Calculated properties

| crystal | space group | system | method | remark | electron affinity [eV] |
|---|---|---|---|---|---|
| KMgAs(11-20) surface | P63mc, No. 186 | 4.5 Å film | HSE06@PBE | - | 1.83 |
| Hf3ZrSe8 | P2/m, No. 10 | sheet, 1 layer | HSE06 | - | 4.85 |
| InGa5Se6 | Cm | sheet, 1 layer | LDA | doubtful | 4.11 |
| Pb4SnSe5(11-20) surface | R-3m, No. 166 | 6.6 Å film | r2SCAN | - | 4.00 |
| stannic oxide (SnO2) | - | (100) film, about 12 Å thick, with S for the outermost O | r2SCAN | - | 6.25 |
| Ga2Al2GeO8(001) surface | C2/m, No. 12 | 22.9 Å film | r2SCAN+D3(BJ) | - | 4.80 |
| magnesium sulphide (MgS) | P63mc, No. 186 | (10-10)-oriented surface, 6.9 Å film | HSE06@PBE | - | 2.72 |
| Li9Bi2Sb(001) surface | Immm, No. 71 | 14.0 Å film | r2SCAN+D3(BJ) | - | 2.81 |
| WMoO6 | Pm, No. 6 | sheet, 2 layers | rev-vdW-DF2 | doubtful | 7.21 |
| Janus PtSSe | P3m1 | sheet, 1 layer | optB88-vdW | doubtful | 4.80 |
| BC8 germanium(110) surface | - | 9.8 Å film, hydrogen-capped | r2SCAN | - | 4.34 |
| anticotunnite rubidium sulphide(010) surface | - | 7.6 Å film | SCAN | - | 1.09 |